Calculated properties

r2SCAN meta-GGA gives the (101̄1) Zr₂CO surface (space group R3̄m) (top layer Zr, then C) a work function of 3.1 eV.
r2SCAN meta-GGA gives the (101̄0) dimolybdenum nitride surface (space group P6₃/mmc) (top layer Mo₂N, then Mo₂N) a work function of 4.7 eV. Experimentally, Mo2N (phase not stated) has a work function of 5.33 eV.
r2SCAN meta-GGA predicts that the (101̄1) NiFe₅O₈ surface (space group R3̄m) (top layer Fe, then 4 O) has a work function of 4.7 eV.
r2SCAN meta-GGA gives the (101̄0) Bi₂Nb₃S₆ surface (space group P6₃/mcm) (top layer a half-occupied layer of NbS₂, then BiNbS₂) a work function of 4.4 eV.